Relaxed structures from a DFT study of adsorbed atomic F on the (110) surface of RuAl (Pm-3m); unreconstructed, with the step along [1-11], on the vicinal (5 4 -1) surface with terraces 10.9 Å wide, one F per 10.3 Å of step

They can include metastable forms, forms that only their symmetry keeps from distorting, and reference structures, such as a clean host or a free molecule. Many lattices were held, and may come from another functional.

A slab (46 Al, 1 F and 46 Ru atoms), relaxed in PBEsol with the first 44 atoms held:
93
Lattice="10.3147 0 0 0 11.1412 0 0 0 24.1" pbc="T T F"
Al 0.86 7.162 5.496
Ru 3.438 7.162 5.496
Al 6.017 7.162 5.496
Ru 8.596 7.162 5.496
Ru 1.719 9.55 5.955
Al 4.298 9.55 5.955
Ru 6.876 9.55 5.955
Al 9.455 9.55 5.955
Ru 0 0.796 6.415
Al 2.579 0.796 6.415
Ru 5.157 0.796 6.415
Al 7.736 0.796 6.415
Al 0.86 3.183 6.874
Ru 3.438 3.183 6.874
Al 6.017 3.183 6.874
Ru 8.596 3.183 6.874
Ru 1.719 5.571 7.334
Al 4.298 5.571 7.334
Ru 6.876 5.571 7.334
Al 9.455 5.571 7.334
Ru 0 7.958 7.793
Al 2.579 7.958 7.793
Ru 5.157 7.958 7.793
Al 7.736 7.958 7.793
Al 0.86 10.345 8.253
Ru 3.438 10.345 8.253
Al 6.017 10.345 8.253
Ru 8.596 10.345 8.253
Ru 1.719 1.592 8.712
Al 4.298 1.592 8.712
Ru 6.876 1.592 8.712
Al 9.455 1.592 8.712
Ru 0 3.979 9.172
Al 2.579 3.979 9.172
Ru 5.157 3.979 9.172
Al 7.736 3.979 9.172
Al 0.86 6.366 9.631
Ru 3.438 6.366 9.631
Al 6.017 6.366 9.631
Ru 8.596 6.366 9.631
Ru 1.719 8.754 10.091
Al 4.298 8.754 10.091
Ru 6.876 8.754 10.091
Al 9.455 8.754 10.091
Al 2.574 11.137 10.532
Ru 5.15 11.136 10.538
Al 7.732 11.135 10.544
Ru 10.304 11.132 10.536
Al 0.862 2.374 10.973
Ru 3.442 2.384 10.982
Al 6.025 2.365 10.987
Ru 8.598 2.384 10.981
Ru 1.681 4.776 11.462
Al 4.258 4.786 11.496
Ru 6.835 4.777 11.458
Al 9.412 4.794 11.491
Al 2.569 7.141 11.924
Al 7.735 7.148 11.901
Ru 5.138 7.156 11.926
Ru 10.296 7.163 11.915
Ru 3.397 9.534 12.369
Al 0.821 9.555 12.387
Al 5.975 9.551 12.367
Ru 8.553 9.551 12.421
Ru 1.706 0.778 12.8
Al 4.287 0.771 12.821
Ru 6.88 0.77 12.839
Al 9.457 0.787 12.817
Al 2.592 3.147 13.207
Ru 0.012 3.183 13.231
Ru 5.166 3.154 13.247
Al 7.748 3.167 13.202
Al 0.768 5.606 13.768
Al 5.921 5.554 13.778
Ru 3.328 5.553 13.892
Ru 8.476 5.587 13.882
Ru 6.846 7.929 14.136
Al 4.282 7.931 14.227
Al 9.47 7.946 14.195
Ru 1.723 7.973 14.179
Ru 5.106 10.324 14.646
Al 2.537 10.368 14.669
Ru 10.304 10.416 14.68
Al 7.645 10.3 14.768
Ru 8.6 1.669 15.048
Al 5.979 1.533 15.094
Al 0.859 1.608 15.063
Ru 3.42 1.622 15.081
Ru 1.881 3.93 15.432
Ru 7.017 3.872 15.442
Al 4.472 3.912 15.536
Al 9.627 3.972 15.501
F 8.664 9.907 16.186

A slab (46 Al, 1 F and 46 Ru atoms), relaxed in PBEsol with the first 44 atoms held:
93
Lattice="10.3147 0 0 0 11.1412 0 0 0 24.1" pbc="T T F"
Al 0.86 7.162 5.496
Ru 3.438 7.162 5.496
Al 6.017 7.162 5.496
Ru 8.596 7.162 5.496
Ru 1.719 9.55 5.955
Al 4.298 9.55 5.955
Ru 6.876 9.55 5.955
Al 9.455 9.55 5.955
Ru 0 0.796 6.415
Al 2.579 0.796 6.415
Ru 5.157 0.796 6.415
Al 7.736 0.796 6.415
Al 0.86 3.183 6.874
Ru 3.438 3.183 6.874
Al 6.017 3.183 6.874
Ru 8.596 3.183 6.874
Ru 1.719 5.571 7.334
Al 4.298 5.571 7.334
Ru 6.876 5.571 7.334
Al 9.455 5.571 7.334
Ru 0 7.958 7.793
Al 2.579 7.958 7.793
Ru 5.157 7.958 7.793
Al 7.736 7.958 7.793
Al 0.86 10.345 8.253
Ru 3.438 10.345 8.253
Al 6.017 10.345 8.253
Ru 8.596 10.345 8.253
Ru 1.719 1.592 8.712
Al 4.298 1.592 8.712
Ru 6.876 1.592 8.712
Al 9.455 1.592 8.712
Ru 0 3.979 9.172
Al 2.579 3.979 9.172
Ru 5.157 3.979 9.172
Al 7.736 3.979 9.172
Al 0.86 6.366 9.631
Ru 3.438 6.366 9.631
Al 6.017 6.366 9.631
Ru 8.596 6.366 9.631
Ru 1.719 8.754 10.091
Al 4.298 8.754 10.091
Ru 6.876 8.754 10.091
Al 9.455 8.754 10.091
Al 2.576 11.132 10.531
Ru 5.151 11.136 10.538
Al 7.735 11.133 10.533
Ru 10.309 11.139 10.541
Al 0.848 2.385 10.995
Ru 3.436 2.376 10.971
Al 6.014 2.38 10.982
Ru 8.596 2.379 10.98
Ru 1.676 4.782 11.461
Al 4.256 4.781 11.491
Ru 6.837 4.783 11.46
Al 9.413 4.779 11.505
Al 2.564 7.142 11.932
Al 7.72 7.145 11.927
Ru 5.126 7.156 11.926
Ru 10.284 7.161 11.909
Al 0.832 9.532 12.373
Ru 3.406 9.543 12.374
Al 5.985 9.534 12.37
Ru 8.565 9.539 12.375
Ru 1.691 0.769 12.799
Al 4.273 0.777 12.826
Ru 6.85 0.768 12.798
Al 9.431 0.785 12.83
Al 2.576 3.129 13.156
Al 7.738 3.144 13.183
Ru 5.159 3.168 13.246
Ru 0.008 3.191 13.314
Al 0.753 5.612 13.748
Al 5.921 5.597 13.776
Ru 3.308 5.514 13.922
Ru 8.475 5.559 13.908
Al 4.295 7.927 14.231
Al 9.455 7.927 14.225
Ru 1.727 7.973 14.185
Ru 6.881 7.974 14.182
Ru 5.136 10.32 14.641
Ru 10.298 10.308 14.641
Al 2.576 10.38 14.687
Al 7.725 10.365 14.678
Al 0.79 1.515 15.07
Al 5.95 1.528 15.082
Ru 8.544 1.643 15.08
Ru 3.388 1.689 15.077
Ru 2.027 3.917 15.428
Ru 7.041 3.875 15.414
Al 4.549 3.937 15.57
Al 9.579 3.946 15.604
F 0.431 4.343 16.869

A slab (46 Al, 1 F and 46 Ru atoms), relaxed in PBEsol with the first 44 atoms held:
93
Lattice="10.3147 0 0 0 11.1412 0 0 0 24.1" pbc="T T F"
Al 0.86 7.162 5.496
Ru 3.438 7.162 5.496
Al 6.017 7.162 5.496
Ru 8.596 7.162 5.496
Ru 1.719 9.55 5.955
Al 4.298 9.55 5.955
Ru 6.876 9.55 5.955
Al 9.455 9.55 5.955
Ru 0 0.796 6.415
Al 2.579 0.796 6.415
Ru 5.157 0.796 6.415
Al 7.736 0.796 6.415
Al 0.86 3.183 6.874
Ru 3.438 3.183 6.874
Al 6.017 3.183 6.874
Ru 8.596 3.183 6.874
Ru 1.719 5.571 7.334
Al 4.298 5.571 7.334
Ru 6.876 5.571 7.334
Al 9.455 5.571 7.334
Ru 0 7.958 7.793
Al 2.579 7.958 7.793
Ru 5.157 7.958 7.793
Al 7.736 7.958 7.793
Al 0.86 10.345 8.253
Ru 3.438 10.345 8.253
Al 6.017 10.345 8.253
Ru 8.596 10.345 8.253
Ru 1.719 1.592 8.712
Al 4.298 1.592 8.712
Ru 6.876 1.592 8.712
Al 9.455 1.592 8.712
Ru 0 3.979 9.172
Al 2.579 3.979 9.172
Ru 5.157 3.979 9.172
Al 7.736 3.979 9.172
Al 0.86 6.366 9.631
Ru 3.438 6.366 9.631
Al 6.017 6.366 9.631
Ru 8.596 6.366 9.631
Ru 1.719 8.754 10.091
Al 4.298 8.754 10.091
Ru 6.876 8.754 10.091
Al 9.455 8.754 10.091
Al 2.572 11.136 10.53
Ru 5.148 11.138 10.538
Al 7.729 11.131 10.533
Ru 10.306 11.136 10.538
Al 0.848 2.377 10.978
Ru 3.422 2.383 10.987
Al 5.998 2.385 10.993
Ru 8.584 2.376 10.975
Ru 1.676 4.778 11.465
Al 4.258 4.78 11.492
Ru 6.833 4.784 11.468
Al 9.408 4.784 11.493
Al 7.722 7.149 11.927
Al 2.563 7.152 11.917
Ru 5.131 7.156 11.919
Ru 10.288 7.15 11.926
Al 0.826 9.534 12.374
Ru 3.405 9.544 12.365
Al 5.986 9.535 12.372
Ru 8.562 9.542 12.377
Ru 1.695 0.777 12.801
Al 4.276 0.779 12.823
Ru 6.85 0.774 12.805
Al 9.429 0.781 12.822
Al 7.73 3.146 13.185
Al 2.562 3.162 13.223
Ru 10.31 3.17 13.24
Ru 5.145 3.179 13.276
Al 0.776 5.562 13.79
Ru 3.327 5.573 13.846
Al 5.922 5.601 13.787
Ru 8.477 5.56 13.892
Al 4.301 7.943 14.213
Al 9.462 7.943 14.227
Ru 1.726 7.955 14.18
Ru 6.885 7.974 14.187
Ru 5.137 10.325 14.648
Ru 10.296 10.345 14.643
Al 2.56 10.338 14.665
Al 7.72 10.358 14.68
Al 5.942 1.542 15.088
Al 0.795 1.575 15.069
Ru 3.378 1.602 15.052
Ru 8.534 1.635 15.078
Ru 7.054 3.875 15.41
Ru 1.855 3.887 15.484
Al 9.645 3.924 15.522
Al 4.506 3.953 15.591
F 3.445 4.332 16.957

A slab (46 Al, 1 F and 46 Ru atoms), relaxed in PBEsol with the first 44 atoms held:
93
Lattice="10.3147 0 0 0 11.1412 0 0 0 24.1" pbc="T T F"
Al 0.86 7.162 5.496
Ru 3.438 7.162 5.496
Al 6.017 7.162 5.496
Ru 8.596 7.162 5.496
Ru 1.719 9.55 5.955
Al 4.298 9.55 5.955
Ru 6.876 9.55 5.955
Al 9.455 9.55 5.955
Ru 0 0.796 6.415
Al 2.579 0.796 6.415
Ru 5.157 0.796 6.415
Al 7.736 0.796 6.415
Al 0.86 3.183 6.874
Ru 3.438 3.183 6.874
Al 6.017 3.183 6.874
Ru 8.596 3.183 6.874
Ru 1.719 5.571 7.334
Al 4.298 5.571 7.334
Ru 6.876 5.571 7.334
Al 9.455 5.571 7.334
Ru 0 7.958 7.793
Al 2.579 7.958 7.793
Ru 5.157 7.958 7.793
Al 7.736 7.958 7.793
Al 0.86 10.345 8.253
Ru 3.438 10.345 8.253
Al 6.017 10.345 8.253
Ru 8.596 10.345 8.253
Ru 1.719 1.592 8.712
Al 4.298 1.592 8.712
Ru 6.876 1.592 8.712
Al 9.455 1.592 8.712
Ru 0 3.979 9.172
Al 2.579 3.979 9.172
Ru 5.157 3.979 9.172
Al 7.736 3.979 9.172
Al 0.86 6.366 9.631
Ru 3.438 6.366 9.631
Al 6.017 6.366 9.631
Ru 8.596 6.366 9.631
Ru 1.719 8.754 10.091
Al 4.298 8.754 10.091
Ru 6.876 8.754 10.091
Al 9.455 8.754 10.091
Al 2.571 11.136 10.533
Ru 5.149 11.137 10.538
Al 7.733 11.134 10.533
Ru 10.306 11.135 10.533
Al 0.855 2.371 10.975
Ru 3.434 2.382 10.981
Al 6.014 2.378 10.975
Ru 8.593 2.379 10.985
Ru 1.672 4.775 11.462
Al 4.252 4.787 11.495
Ru 6.833 4.784 11.463
Al 9.409 4.79 11.492
Al 2.57 7.137 11.915
Al 7.728 7.149 11.92
Ru 5.136 7.157 11.922
Ru 10.298 7.16 11.928
Ru 3.393 9.533 12.371
Al 5.982 9.545 12.367
Ru 8.569 9.546 12.38
Al 0.811 9.558 12.386
Ru 1.69 0.771 12.808
Al 4.278 0.77 12.826
Ru 6.863 0.787 12.807
Al 9.446 0.759 12.837
Al 2.579 3.155 13.197
Ru 5.158 3.167 13.236
Al 7.736 3.164 13.199
Ru 10.312 3.165 13.238
Al 0.769 5.589 13.779
Al 5.925 5.587 13.783
Ru 3.322 5.562 13.89
Ru 8.481 5.571 13.887
Ru 1.723 7.979 14.149
Al 4.295 7.937 14.219
Al 9.443 7.945 14.205
Ru 6.873 7.974 14.172
Ru 5.146 10.32 14.648
Al 2.586 10.371 14.661
Al 7.721 10.358 14.657
Ru 10.313 10.295 14.841
Al 5.944 1.543 15.082
Al 0.796 1.56 15.067
Ru 3.383 1.641 15.069
Ru 8.538 1.643 15.053
Ru 1.866 3.883 15.435
Ru 7.021 3.879 15.439
Al 4.466 3.931 15.516
Al 9.618 3.936 15.512
F 10.302 9.909 16.731

A slab (46 Al, 1 F and 46 Ru atoms), relaxed in PBEsol with the first 44 atoms held:
93
Lattice="10.3147 0 0 0 11.1412 0 0 0 24.1" pbc="T T F"
Al 0.86 7.162 5.496
Ru 3.438 7.162 5.496
Al 6.017 7.162 5.496
Ru 8.596 7.162 5.496
Ru 1.719 9.55 5.955
Al 4.298 9.55 5.955
Ru 6.876 9.55 5.955
Al 9.455 9.55 5.955
Ru 0 0.796 6.415
Al 2.579 0.796 6.415
Ru 5.157 0.796 6.415
Al 7.736 0.796 6.415
Al 0.86 3.183 6.874
Ru 3.438 3.183 6.874
Al 6.017 3.183 6.874
Ru 8.596 3.183 6.874
Ru 1.719 5.571 7.334
Al 4.298 5.571 7.334
Ru 6.876 5.571 7.334
Al 9.455 5.571 7.334
Ru 0 7.958 7.793
Al 2.579 7.958 7.793
Ru 5.157 7.958 7.793
Al 7.736 7.958 7.793
Al 0.86 10.345 8.253
Ru 3.438 10.345 8.253
Al 6.017 10.345 8.253
Ru 8.596 10.345 8.253
Ru 1.719 1.592 8.712
Al 4.298 1.592 8.712
Ru 6.876 1.592 8.712
Al 9.455 1.592 8.712
Ru 0 3.979 9.172
Al 2.579 3.979 9.172
Ru 5.157 3.979 9.172
Al 7.736 3.979 9.172
Al 0.86 6.366 9.631
Ru 3.438 6.366 9.631
Al 6.017 6.366 9.631
Ru 8.596 6.366 9.631
Ru 1.719 8.754 10.091
Al 4.298 8.754 10.091
Ru 6.876 8.754 10.091
Al 9.455 8.754 10.091
Al 2.572 11.131 10.546
Ru 5.147 11.137 10.538
Al 7.73 11.136 10.531
Ru 10.308 11.137 10.538
Al 0.859 2.362 10.986
Ru 3.434 2.376 10.978
Al 6.013 2.375 10.975
Ru 8.594 2.375 10.982
Ru 1.674 4.771 11.459
Al 4.252 4.782 11.487
Ru 6.833 4.777 11.467
Al 9.41 4.777 11.488
Al 2.542 7.15 11.939
Al 7.707 7.145 11.929
Ru 10.277 7.144 11.92
Ru 5.117 7.152 11.922
Al 5.976 9.534 12.346
Al 0.812 9.528 12.353
Ru 3.388 9.547 12.411
Ru 8.556 9.542 12.364
Ru 1.702 0.748 12.85
Al 4.28 0.786 12.834
Ru 6.851 0.775 12.806
Al 9.436 0.763 12.835
Al 2.581 3.149 13.182
Al 7.743 3.136 13.197
Ru 0.008 3.159 13.245
Ru 5.169 3.177 13.238
Al 0.774 5.595 13.777
Al 5.928 5.611 13.783
Ru 8.48 5.53 13.874
Ru 3.33 5.553 13.867
Al 4.243 7.933 14.21
Al 9.36 7.899 14.184
Ru 1.616 7.984 14.185
Ru 6.824 8 14.189
Ru 10.298 10.244 14.633
Ru 5.224 10.31 14.63
Al 7.784 10.364 14.671
Al 2.72 10.433 14.78
Al 0.771 1.523 15.087
Al 5.944 1.555 15.093
Ru 8.536 1.636 15.083
Ru 3.385 1.707 15.084
Ru 1.873 3.866 15.422
Ru 7.032 3.894 15.428
Al 9.627 3.911 15.523
Al 4.485 3.982 15.512
F 1.837 9.577 16.067

A slab (46 Al, 1 F and 46 Ru atoms), relaxed in PBEsol with the first 44 atoms held:
93
Lattice="10.3147 0 0 0 11.1412 0 0 0 24.1" pbc="T T F"
Al 0.86 7.162 5.496
Ru 3.438 7.162 5.496
Al 6.017 7.162 5.496
Ru 8.596 7.162 5.496
Ru 1.719 9.55 5.955
Al 4.298 9.55 5.955
Ru 6.876 9.55 5.955
Al 9.455 9.55 5.955
Ru 0 0.796 6.415
Al 2.579 0.796 6.415
Ru 5.157 0.796 6.415
Al 7.736 0.796 6.415
Al 0.86 3.183 6.874
Ru 3.438 3.183 6.874
Al 6.017 3.183 6.874
Ru 8.596 3.183 6.874
Ru 1.719 5.571 7.334
Al 4.298 5.571 7.334
Ru 6.876 5.571 7.334
Al 9.455 5.571 7.334
Ru 0 7.958 7.793
Al 2.579 7.958 7.793
Ru 5.157 7.958 7.793
Al 7.736 7.958 7.793
Al 0.86 10.345 8.253
Ru 3.438 10.345 8.253
Al 6.017 10.345 8.253
Ru 8.596 10.345 8.253
Ru 1.719 1.592 8.712
Al 4.298 1.592 8.712
Ru 6.876 1.592 8.712
Al 9.455 1.592 8.712
Ru 0 3.979 9.172
Al 2.579 3.979 9.172
Ru 5.157 3.979 9.172
Al 7.736 3.979 9.172
Al 0.86 6.366 9.631
Ru 3.438 6.366 9.631
Al 6.017 6.366 9.631
Ru 8.596 6.366 9.631
Ru 1.719 8.754 10.091
Al 4.298 8.754 10.091
Ru 6.876 8.754 10.091
Al 9.455 8.754 10.091
Al 2.577 11.136 10.527
Ru 5.153 11.138 10.535
Al 7.739 11.125 10.541
Ru 10.307 11.136 10.532
Al 0.86 2.378 10.974
Ru 3.439 2.38 10.979
Al 6.018 2.375 10.974
Ru 8.596 2.373 10.976
Ru 1.683 4.783 11.467
Al 4.257 4.783 11.49
Ru 6.836 4.776 11.466
Al 9.418 4.786 11.484
Al 7.715 7.143 11.933
Al 2.558 7.157 11.943
Ru 5.127 7.152 11.919
Ru 10.282 7.166 11.962
Ru 3.408 9.544 12.365
Al 5.991 9.541 12.352
Ru 8.58 9.529 12.402
Al 0.84 9.551 12.351
Ru 1.702 0.781 12.797
Al 4.285 0.78 12.829
Ru 6.857 0.768 12.803
Al 9.449 0.774 12.83
Al 2.591 3.142 13.193
Al 7.746 3.116 13.183
Ru 0.011 3.17 13.237
Ru 5.173 3.165 13.24
Al 0.777 5.602 13.779
Al 5.914 5.603 13.781
Ru 3.327 5.536 13.878
Ru 8.468 5.497 13.869
Al 4.218 7.935 14.205
Ru 6.792 7.997 14.184
Ru 1.7 8.067 14.203
Al 9.298 7.847 14.279
Ru 0.079 10.341 14.636
Ru 5.187 10.307 14.638
Al 2.652 10.414 14.656
Al 7.77 10.369 14.67
Al 5.963 1.535 15.09
Al 0.81 1.551 15.081
Ru 8.555 1.637 15.084
Ru 3.404 1.661 15.091
Ru 1.892 3.896 15.426
Ru 7.058 3.889 15.408
Al 4.496 3.935 15.523
Al 9.654 3.922 15.524
F 10.245 8.092 15.775

A slab (46 Al, 1 F and 46 Ru atoms), relaxed in PBEsol with the first 44 atoms held:
93
Lattice="10.3147 0 0 0 11.1412 0 0 0 24.1" pbc="T T F"
Al 0.86 7.162 5.496
Ru 3.438 7.162 5.496
Al 6.017 7.162 5.496
Ru 8.596 7.162 5.496
Ru 1.719 9.55 5.955
Al 4.298 9.55 5.955
Ru 6.876 9.55 5.955
Al 9.455 9.55 5.955
Ru 0 0.796 6.415
Al 2.579 0.796 6.415
Ru 5.157 0.796 6.415
Al 7.736 0.796 6.415
Al 0.86 3.183 6.874
Ru 3.438 3.183 6.874
Al 6.017 3.183 6.874
Ru 8.596 3.183 6.874
Ru 1.719 5.571 7.334
Al 4.298 5.571 7.334
Ru 6.876 5.571 7.334
Al 9.455 5.571 7.334
Ru 0 7.958 7.793
Al 2.579 7.958 7.793
Ru 5.157 7.958 7.793
Al 7.736 7.958 7.793
Al 0.86 10.345 8.253
Ru 3.438 10.345 8.253
Al 6.017 10.345 8.253
Ru 8.596 10.345 8.253
Ru 1.719 1.592 8.712
Al 4.298 1.592 8.712
Ru 6.876 1.592 8.712
Al 9.455 1.592 8.712
Ru 0 3.979 9.172
Al 2.579 3.979 9.172
Ru 5.157 3.979 9.172
Al 7.736 3.979 9.172
Al 0.86 6.366 9.631
Ru 3.438 6.366 9.631
Al 6.017 6.366 9.631
Ru 8.596 6.366 9.631
Ru 1.719 8.754 10.091
Al 4.298 8.754 10.091
Ru 6.876 8.754 10.091
Al 9.455 8.754 10.091
Ru 5.144 11.136 10.542
Al 7.729 11.132 10.532
Ru 10.305 11.138 10.539
Al 2.565 11.139 10.55
Al 0.856 2.373 10.988
Ru 3.432 2.379 10.975
Al 6.013 2.378 10.975
Ru 8.596 2.376 10.98
Ru 1.676 4.779 11.464
Al 4.257 4.786 11.49
Ru 6.839 4.784 11.462
Al 9.419 4.772 11.504
Al 2.559 7.152 11.92
Ru 5.125 7.157 11.922
Al 7.716 7.15 11.929
Ru 10.284 7.152 11.921
Al 0.833 9.541 12.356
Ru 3.409 9.544 12.375
Al 5.986 9.536 12.367
Ru 8.561 9.542 12.37
Al 4.267 0.791 12.84
Ru 6.847 0.772 12.802
Al 9.424 0.774 12.833
Ru 1.685 0.785 12.857
Al 7.753 3.147 13.18
Al 2.607 3.158 13.183
Ru 5.172 3.171 13.241
Ru 0.034 3.147 13.284
Al 0.766 5.594 13.779
Al 5.923 5.612 13.774
Ru 8.472 5.549 13.884
Ru 3.311 5.578 13.884
Al 4.284 7.94 14.225
Al 9.429 7.902 14.219
Ru 1.709 7.984 14.181
Ru 6.869 7.987 14.191
Ru 5.141 10.315 14.641
Ru 10.278 10.263 14.622
Al 2.578 10.362 14.667
Al 7.72 10.365 14.682
Al 5.911 1.54 15.085
Ru 8.488 1.646 15.079
Ru 3.394 1.709 15.092
Al 0.689 1.449 15.193
Ru 1.914 3.904 15.397
Ru 7.039 3.88 15.412
Al 9.621 3.939 15.516
Al 4.502 3.976 15.506
F 1.632 1.629 16.689

A slab (46 Al, 1 F and 46 Ru atoms), relaxed in PBEsol with the first 44 atoms held:
93
Lattice="10.3147 0 0 0 11.1412 0 0 0 24.1" pbc="T T F"
Al 0.86 7.162 5.496
Ru 3.438 7.162 5.496
Al 6.017 7.162 5.496
Ru 8.596 7.162 5.496
Ru 1.719 9.55 5.955
Al 4.298 9.55 5.955
Ru 6.876 9.55 5.955
Al 9.455 9.55 5.955
Ru 0 0.796 6.415
Al 2.579 0.796 6.415
Ru 5.157 0.796 6.415
Al 7.736 0.796 6.415
Al 0.86 3.183 6.874
Ru 3.438 3.183 6.874
Al 6.017 3.183 6.874
Ru 8.596 3.183 6.874
Ru 1.719 5.571 7.334
Al 4.298 5.571 7.334
Ru 6.876 5.571 7.334
Al 9.455 5.571 7.334
Ru 0 7.958 7.793
Al 2.579 7.958 7.793
Ru 5.157 7.958 7.793
Al 7.736 7.958 7.793
Al 0.86 10.345 8.253
Ru 3.438 10.345 8.253
Al 6.017 10.345 8.253
Ru 8.596 10.345 8.253
Ru 1.719 1.592 8.712
Al 4.298 1.592 8.712
Ru 6.876 1.592 8.712
Al 9.455 1.592 8.712
Ru 0 3.979 9.172
Al 2.579 3.979 9.172
Ru 5.157 3.979 9.172
Al 7.736 3.979 9.172
Al 0.86 6.366 9.631
Ru 3.438 6.366 9.631
Al 6.017 6.366 9.631
Ru 8.596 6.366 9.631
Ru 1.719 8.754 10.091
Al 4.298 8.754 10.091
Ru 6.876 8.754 10.091
Al 9.455 8.754 10.091
Al 7.726 0 10.532
Al 2.571 11.136 10.537
Ru 5.142 11.134 10.534
Ru 10.302 11.138 10.534
Al 0.861 2.368 10.98
Ru 3.435 2.387 10.98
Al 6.017 2.375 10.976
Ru 8.595 2.383 10.984
Ru 1.675 4.773 11.459
Al 4.254 4.795 11.495
Ru 6.834 4.779 11.468
Al 9.413 4.789 11.496
Al 2.572 7.138 11.905
Al 7.721 7.143 11.93
Ru 5.13 7.162 11.937
Ru 10.294 7.159 11.937
Al 0.822 9.556 12.35
Ru 3.407 9.54 12.412
Al 5.988 9.543 12.354
Ru 8.558 9.541 12.36
Ru 1.705 0.774 12.818
Al 4.282 0.795 12.812
Ru 6.854 0.774 12.808
Al 9.439 0.769 12.832
Al 7.743 3.144 13.209
Ru 0.004 3.15 13.242
Al 2.587 3.151 13.203
Ru 5.166 3.181 13.236
Al 0.758 5.552 13.773
Al 5.921 5.603 13.792
Ru 8.484 5.547 13.883
Ru 3.317 5.574 13.893
Ru 1.634 7.934 14.118
Al 9.397 7.931 14.219
Ru 6.841 7.992 14.182
Al 4.26 7.947 14.269
Ru 0.018 10.303 14.642
Ru 5.219 10.396 14.611
Al 2.586 10.329 14.716
Al 7.766 10.365 14.665
Al 0.807 1.527 15.099
Ru 3.4 1.62 15.068
Al 5.979 1.589 15.079
Ru 8.559 1.629 15.087
Ru 1.862 3.871 15.438
Ru 7.028 3.904 15.443
Al 4.458 3.932 15.511
Al 9.623 3.916 15.525
F 3.594 8.997 15.809

A slab (46 Al, 1 F and 46 Ru atoms), relaxed in PBEsol with the first 44 atoms held:
93
Lattice="10.3147 0 0 0 11.1412 0 0 0 24.1" pbc="T T F"
Al 0.86 7.162 5.496
Ru 3.438 7.162 5.496
Al 6.017 7.162 5.496
Ru 8.596 7.162 5.496
Ru 1.719 9.55 5.955
Al 4.298 9.55 5.955
Ru 6.876 9.55 5.955
Al 9.455 9.55 5.955
Ru 0 0.796 6.415
Al 2.579 0.796 6.415
Ru 5.157 0.796 6.415
Al 7.736 0.796 6.415
Al 0.86 3.183 6.874
Ru 3.438 3.183 6.874
Al 6.017 3.183 6.874
Ru 8.596 3.183 6.874
Ru 1.719 5.571 7.334
Al 4.298 5.571 7.334
Ru 6.876 5.571 7.334
Al 9.455 5.571 7.334
Ru 0 7.958 7.793
Al 2.579 7.958 7.793
Ru 5.157 7.958 7.793
Al 7.736 7.958 7.793
Al 0.86 10.345 8.253
Ru 3.438 10.345 8.253
Al 6.017 10.345 8.253
Ru 8.596 10.345 8.253
Ru 1.719 1.592 8.712
Al 4.298 1.592 8.712
Ru 6.876 1.592 8.712
Al 9.455 1.592 8.712
Ru 0 3.979 9.172
Al 2.579 3.979 9.172
Ru 5.157 3.979 9.172
Al 7.736 3.979 9.172
Al 0.86 6.366 9.631
Ru 3.438 6.366 9.631
Al 6.017 6.366 9.631
Ru 8.596 6.366 9.631
Ru 1.719 8.754 10.091
Al 4.298 8.754 10.091
Ru 6.876 8.754 10.091
Al 9.455 8.754 10.091
Al 2.577 11.131 10.546
Ru 5.15 11.136 10.539
Al 7.735 11.133 10.532
Ru 10.312 11.139 10.538
Al 0.864 2.363 10.985
Ru 3.436 2.378 10.981
Al 6.015 2.377 10.976
Ru 8.595 2.377 10.983
Ru 1.676 4.775 11.458
Al 4.257 4.785 11.489
Ru 6.835 4.778 11.465
Al 9.411 4.782 11.487
Al 2.564 7.142 11.912
Al 7.718 7.144 11.927
Ru 5.129 7.159 11.924
Ru 10.287 7.151 11.922
Al 0.806 9.545 12.352
Ru 3.387 9.544 12.412
Al 5.979 9.538 12.357
Ru 8.558 9.54 12.375
Al 4.29 0.78 12.83
Ru 6.861 0.778 12.803
Al 9.444 0.759 12.835
Ru 1.715 0.753 12.855
Al 7.744 3.143 13.201
Ru 0.005 3.165 13.236
Al 2.582 3.161 13.189
Ru 5.17 3.175 13.239
Al 0.781 5.578 13.779
Al 5.937 5.606 13.777
Ru 8.489 5.54 13.877
Ru 3.336 5.571 13.874
Ru 1.685 7.976 14.127
Al 4.279 7.941 14.229
Al 9.407 7.912 14.198
Ru 6.855 7.991 14.189
Ru 5.196 10.319 14.637
Ru 10.31 10.251 14.649
Al 7.773 10.364 14.671
Al 2.676 10.397 14.805
Al 0.786 1.561 15.065
Al 5.972 1.555 15.087
Ru 8.554 1.637 15.082
Ru 3.425 1.707 15.071
Ru 1.885 3.874 15.437
Ru 7.038 3.9 15.43
Al 9.635 3.919 15.522
Al 4.492 3.988 15.514
F 1.662 10.174 16.253
